At the HSE06+SOC level, Cd4TeSeS2 (I-42m, no. 121) shows a undoped Seebeck coefficient (900 K) of -582 μV/K.

At the r2SCAN level, Y3MgAlS7 (P63, no. 173) (at 600 kelvin) shows a lattice thermal conductivity within one 100 nm grain (a) of 0.84 W/(m K), a lattice thermal conductivity within one 100 nm grain (b) of 0.84 W/(m K) and a lattice thermal conductivity within one 100 nm grain (c) of 1.3 W/(m K).

According to r2SCAN, Ba2SrO3 (P-3m1) (at 300 K) has a median free path (heat carriers) of 8.6 nm, a median speed (heat carriers) of 2.3 km/s and a median lifetime (heat carriers) of 3.8 ps.

At the r2SCAN level, double perovskite Sr2ScTaO6 (P21/c, no. 14) (at 600 kelvin) shows a lattice thermal conductivity of 2.0 W/(m K), an isotopically pure lattice thermal conductivity of 2.0 W/(m K), a lattice thermal conductivity in 100 nm grains of 1.8 W/(m K), a lattice thermal diffusivity of 0.68 mm²/s, an isochoric heat capacity of 2.97 MJ/(m³ K) and a heat capacity weighted anharmonic linewidth percent of frequency of 6.6.

At the r2SCAN level, GaN (P42/mnm, no. 136) shows a mean phonon frequency (Ga) of 241 cm-1 and a mean phonon frequency (N) of 591 cm-1.

At the PBEsol level, Fe5Pt (Cmmm, no. 65) shows a phonon-limited resistivity at 300 K of 4.0 μΩ cm.

At the r2SCAN level, BaCu2HfS4 (I222, no. 23) (remark: signs depend on the cell's orientation) shows a second-harmonic coefficient (d14) of -8.21 pm/V.

At the r²SCAN and r²SCAN+rVV10 level, SrAu2GeSe2S2 (C2, no. 5) shows a highest polar longitudinal frequency of 376 cm-1.

At the r2SCAN level, YGeF7 (P21/c, no. 14) shows a static permittivity of 6.5.

According to r²SCAN+rVV10, ZrP2Se6 (R3) (at 600 K) has a cubic forces at classical thermal displacements percent of harmonic of 24, a four phonon percent of heat carrying phonons scattering of 13 and a tunnelling percent of conductivity of 10.

According to r²SCAN+U and HSE06, CoAlW2O8 (P-1, no. 2) has a highest polar longitudinal frequency of 900 cm-1.

At the r²SCAN+SOC level, conduction-band electrons in Mg2SnGeP4 (I-4, no. 82) shows a Seebeck coefficient at 600 K (doping 1e+18 per cm³) of -657 μV/K, a Seebeck coefficient at 600 K (doping 1e+19 per cm³) of -459 μV/K, a Seebeck coefficient at 600 K (doping 1e+20 per cm³) of -268 μV/K and a Seebeck coefficient at 600 K (doping 1e+21 per cm³) of -116 μV/K.

At the r²SCAN+U level, MgScMoO4 (Imma, no. 74) (at 600 kelvin) shows a lattice thermal conductivity of 14 W/(m K), an isotopically pure lattice thermal conductivity of 14 W/(m K), a lattice thermal conductivity in 100 nm grains of 7.6 W/(m K), a lattice thermal diffusivity of 4.2 mm²/s, an isochoric heat capacity of 3.21 MJ/(m³ K) and a heat capacity weighted anharmonic linewidth percent of frequency of 1.7.

According to r2SCAN, TiSi2-type RuAl2 has a nearest neighbours (Ru–Al) of 2.57 Å.

According to r2SCAN, PbB5O7F3 (Cmc21, no. 36) has a highest phonon frequency of 1499 cm-1, a highest longitudinal phonon frequency at gamma of 1479 cm-1, a mean phonon frequency of 606 cm-1, a Debye temperature of the mean phonon frequency of 1162 K, a widest phonon gap of 89 cm-1 and a zero point energy of 112.7 meV/atom.

At the r2SCAN level, Bi4Nb2O11 (P-1, no. 2) shows an electron Frohlich coupling of 3.54, an electron polaron binding of 231 meV, a hole Frohlich coupling of 6.00 and a mean longitudinal polar phonon of 64 meV.

According to r2SCAN, Ba5Bi2O10 (Cc) has a spontaneous polarisation of 9.1 μC/cm², a switching barrier upper bound of 21.1 meV/atom, a polar well depth upper bound of 21.1 meV/atom, an ideal switching field upper bound of 30.9 MV/cm and a non-polar reference's energy above the crystal of 21.1 meV/atom.

According to HSE06+SOC, conduction-band electrons in RbSc(SO4)2 (P-3m1, no. 164) has a Seebeck coefficient at 900 K (doping 1e+18 per cm³) of -707 μV/K, a Seebeck coefficient at 900 K (doping 1e+19 per cm³) of -509 μV/K, a Seebeck coefficient at 900 K (doping 1e+20 per cm³) of -313 μV/K and a Seebeck coefficient at 900 K (doping 1e+21 per cm³) of -147 μV/K.

At the HSE06+SOC level, electrons in NaLiSi2O5·2H2O (C2/c) shows a highest power factor over relaxation time (300 K) of 3.0 ×10¹⁰ W/(m K² s), a highest power factor over relaxation time (600 K) of 8.3 ×10¹⁰ W/(m K² s) and a highest power factor over relaxation time (900 K) of 15 ×10¹⁰ W/(m K² s).

At the r²SCAN+U level, Ca3CoRhO6 (P-1, no. 2) (at 300 kelvin) shows a cubic forces at classical thermal displacements percent of harmonic of 16, a four phonon percent of heat carrying phonons scattering of 14 and a tunnelling percent of conductivity of 37.

According to r2SCAN, La3Pt4Zn4 (Immm, no. 71) has a mean phonon frequency (La) of 96 cm-1, a mean phonon frequency (Pt) of 81 cm-1 and a mean phonon frequency (Zn) of 139 cm-1.

According to r2SCAN, KNaMoO2F4 (P4/nmm, no. 129) (remark: has imaginary modes) has a most imaginary phonon frequency of -102 cm-1, a highest phonon frequency of 956 cm-1 and a highest longitudinal phonon frequency at gamma of 956 cm-1.

At the r²SCAN+rVV10 level, AgCdInS3 (Cm, no. 8) shows a mean on site force constant (Ag) of 48 N/m, a mean on site force constant (Cd) of 97 N/m, a mean on site force constant (In) of 158 N/m and a mean on site force constant (S) of 131 N/m.

At the r2SCAN level, Zn2NBr (Pna21, no. 33) shows a mean phonon frequency (Zn) of 156 cm-1, a mean phonon frequency (N) of 593 cm-1 and a mean phonon frequency (Br) of 93 cm-1.